1. O vacancy decorated with 2 F near the interface of amorphous SiO2 on amorphous InGaZnO4 (model no. 2), 1.7 Å into the a-SiO2 from interface 1: HISS (remark: one site in one model; not checked against measurements) −ΔE for the capture of 2 free F atoms, with q = 0 before and after capture 12.05 eV, total binding energy with respect to 2 isolated F atoms (positive = stable), Fermi level at the a-InGaZnO4 conduction band edge 12.05 eV
2. regular C-C bond with added 2 F near the interface of SiO2 on the polar faces of 4H-SiC (model 4), 1.1 Å deep in 4H-SiC, interface 1, Si-face (0001) 4H-SiC/SiO2: HSE06 hybrid DFT (remark: one site in one model; the defect moves or rebonds away from this site; the passivant doesn't stay bonded at the defect; not checked against measurements) −ΔE for the capture of 2 free F atoms, with q = +1 before and after capture 5.75 eV